gaseous ZrH2F2, name: difluorodihydridozirconium; binary-encounter-Bethe (BEB) theory on G0W0 levels//ωB97X-D3(BJ) (remark: not checked against measurements); total electron-impact ionization cross section at 100 eV 7.41 Å²; total electron-impact ionization cross section at 200 eV 6.32 Å²; total electron-impact ionization cross section at 500 eV 3.97 Å²; total electron-impact ionization cross section at 1000 eV 2.48 Å²
c-Si, F in an interstitial position neighboring a substitutional S dopant (Fᵢ–S_Si), charge 0, spin 1/2, about Cs symmetry, nucleus: Si with 4 Si at 2.36 to 2.37 Å, 8.06 Å from the atom with the most spin; HSE06 (remark: probably depends on the cell's size; sensitive to the k-mesh); ∫(ρ↑ − ρ↓) dV over the atom's Voronoi cell 0.006 electrons; integrated s spin density inside the atomic PAW sphere 0.002 electrons; local p-channel spin population (PAW-sphere projection) 0.001 electrons
polar orthorhombic (Pca21) ZrO₂ with Gd on 12.5% of the cation sites and compensating vacancies on 3.12% of the O sites, clamped to the polar phase's (001) plane at +2% biaxial strain, in its own lowest orientation, one quasi-random Zr28Gd4O62 cell; PBEsol (remark: not checked against measurements; 4f levels left out); calculated bandgap energy (counting any defect levels) 3.52 eV
amorphous 2:3:1 indium-gallium-zinc oxide, O atom (neighbours Ga at 1.82 Å (which has 4 O), Ga at 1.83 Å (4 O), In at 2.32 Å (6 O)), defect-free, quenched sample 5, 1 eV broadening, energy scale calibrated to ZnO's measured peak; r2SCAN with half a core hole (remark: such values missed their lab check; a learned potential made the glass); O K-edge absorption threshold (taken at a cross-section of 0.25 Mb) 532.63 eV; E_centroid (O K-edge XAS, 528–548 eV) 538.78 eV; energy position of peak 1 of 3 in the O K-edge X-ray absorption near-edge structure 534.8 eV; energy position of oxygen K-edge XANES peak 2 of 3 536.5 eV; position of the 3rd of 3 oxygen K-edge X-ray absorption peaks 538.4 eV
the aqueous cleavage of the Si-O bond of Si(OSiH3)3-OH (a cluster model of SiO2) by water (helped by NH4⁺), 3 further explicit waters, etchant at 1 mol/L, associative path; ωB97M-V/C-PCM//B3LYP-D4 (remark: this method missed its lab check; the change with temperature is unreliable); log10 of the per-bond transition state theory rate in s⁻¹ at 80 °C in 1 M etchant -4.4
silicon (space group Fd-3m) substitutionally doped with manganese to 7.7×10²⁰ atoms/cm³ (1.56 atomic percent), periodic array of neutral dopants, at the undoped r2SCAN lattice, site symmetry -43m; r2SCAN (remark: not checked against measurements); mean bond distance between the manganese atom and its first neighbours 2.415 angstrom; displacement of the Mn atom from its ideal lattice site 0.00 angstrom; magnetic moment per dopant atom 3 Bohr magnetons; average distance from the original host atom to its nearest neighbors before substitution 2.357 angstrom; calculated bandgap shift caused solely by the dopants' lattice strain 0.004 eV
h-BN, Si on the B site neighboring Be on the B site (Si_B–Be_B), at the measured lattice, charge -1, spin 1/2, about C1 symmetry, nucleus: N with 2 B at 1.41 to 1.44 Å and 1 Si at 1.70 Å, 1.7 Å from the atom with the most spin; r2SCAN on HSE06 geometries (remark: this charge is never the stable one; in a test radical the isotropic part was over 25% off the all-electron value); isotropic hyperfine parameter A_iso of ¹⁴N 21.2 MHz; ¹⁴N dipolar HFCC A_dip (A∥ = A_iso + 2A_dip) 3.01 MHz
TeO₂ with an amorphous structure, reaction Te-O + H2O → Te-OH + H-O of one molecule with one Te-O bond, at one 2.13 Å bond picked for a low transition state, with the attacked Te bonded to 4 O, and the leaving O to 2 Te at an angle of 112° to the bond; r2SCAN+rVV10 (remark: this method missed its lab check on reaction energies; a learned potential made the glass); reaction energy relative to the gas-phase molecule and the pristine glass (negative = exothermic) -0.56 eV
TMS-functionalized α-cristobalite SiO₂(101) with 2.4 O-TMS and 2.4 OH per nm², surface C atom (bonded to 3 H, and to C of the adsorbate; 1.3 Å below the adsorbate-free surface's top heavy atom) beside reacted trifluoroacetylacetone (enol) (turned into C6H8F3O2 (with CH3 from the slab, on Si)), coverage 0.61 per nm²; r2SCAN+rVV10 (remark: one of several forms of this termination; other products may be lower); internuclear distance of the carbon-hydrogen bond 1.09 angstrom; d(C_surf–C_ads) 1.52 angstrom
rock-salt SrO with 1 Be for Sr in 16 formula units, stress-free, space group R3m, pseudocubic axes a ≤ b ≤ c; LDA (remark: not checked against measurements; includes local shifts around the defects); mean polar displacement Δ_Sr along a 0.039 angstrom; mean Sr polar displacement ⟨u_b⟩ 0.039 angstrom; mean Sr polar displacement along the c axis 0.039 angstrom; point-charge polarization with formal ionic charges 13.7 μC cm⁻²
clean Mo(110) surface, C atom (bonded to 3 H and Zn) of intact adsorbed ZnMe2, coverage 0.89 per nm²; r2SCAN on r2SCAN+rVV10 geometries (remark: at best metastable, as a reacted form is lower); atoms-in-molecules (AIM) charge on C in the ground state -0.39 e; final-state Bader charge of C, including the core-hole charge -1.21 e; increase in the adsorbate's Bader electron population with the core hole (an overestimate of the charge transfer) 0.56
short-circuited W(110)/Pca2_1-HfO₂(001)/W(110) heterostructure, 8 cation planes thick, bcc W strained to fit the film, abrupt single-domain model, polarization counted from cubic fluorite, with 1 O added for each outermost cation at its top interface, polarized toward the top interface; PBEsol on r2SCAN+rVV10 geometries (remark: not checked against measurements); shift in the top-electrode electron injection barrier, referenced to the stoichiometric interface -0.52 eV
reaction Hf(N(CH3)2)2CpN* → Hf(N(CH3)2)2(Cp)* + N* on Hf/N-terminated HfN(100); harmonic transition-state theory on optB88-vdW//rev-vdW-DF2 (remark: the same calculation in rev-vdW-DF2 missed its lab check on barriers; only an estimate, as no saddle converged); base-10 logarithm of the forward reaction rate constant in s⁻¹ at 200 °C -11.2; base-10 logarithm of the forward reaction rate constant in s⁻¹ at 300 °C -7.0; base-10 logarithm of the forward reaction rate constant in s⁻¹ at 400 °C -4.1
gas-phase insertion reaction of SiHCl with TiF₄ giving Ti(SiHClF)F₃; CCSD(T)//ωB97X-D3(BJ) (remark: the same calculation in ωB97M-V missed its lab check on transition metals' reaction enthalpies); ΔH of reaction at 298 K -123.3 kJ mol⁻¹
amorphous 1:3:2 indium-gallium-zinc oxide, O atom (bonded to 1 In and 2 Ga; 2.93 Å from the defect) at an O vacancy (charge 0; the missing O was bonded to 2 Ga and 1 Zn; nearest metals Ga at 1.5 Å, Ga at 1.5 Å, Zn at 2.0 Å, Ga at 2.9 Å and Zn at 3.5 Å); LAK on r2SCAN geometries (remark: such values missed their lab check; a learned potential made the glass); ¹⁷O NMR quadrupolar coupling parameter C_Q 4.21 MHz
B3 AlSb, La on the Al site (La_Al), neutral, La relaxed off the site, like an interstitial beside a vacancy; PBEsol (partly with r2SCAN force constants) + T-matrix and Boltzmann transport (remark: the same calculation in r2SCAN missed its lab check); κ_L at 300 K with 1 × 10¹⁷ defects/cm³ 40.3 W/(m·K); phononic thermal conductivity at 300 K with 1 × 10¹⁸ defects per cubic centimeter 37.4 W/(m·K); phonon contribution to the thermal conductivity at 300 K with 1 × 10¹⁹ defects per cm³ 26.9 W/(m·K); lattice thermal conductivity κ_L (300 K, 1e20 defects/cm³) 12.1 W/(m·K); lattice thermal conductivity at 300 K for a defect concentration of 1 × 10²¹ cm⁻³ 4.32 W/(m·K)